[mBJ] Al5As3Sb2 in #8, Sb-site Sn, 1 in 6 (remark: doubtful: the moment doesn't fit the electron count, so bands are partly filled on this k-mesh): net spin moment of the cell = 0.667 μB, largest spin moment on one atom = 0.144 μB
[HSE06] chalcopyrite AgGaSe2 in #122, Ga-site Fe, 25% Fe: net spin moment of the cell = 5 μB, largest spin moment on one atom = 3.891 μB
[r2SCAN+rVV10] SnZrBr6 in #12, Sn-site Sb, 1 in 4: net spin moment of the cell = 1 μB, largest spin moment on one atom = 0.479 μB
[LDA] Cd4Zn3S6Se in #160, neutral vacant Cd site (site 1 of 4), 42-atom cell (remark: doubtful): net spin moment of the cell = 0.384 μB, largest spin moment on one atom = 0.096 μB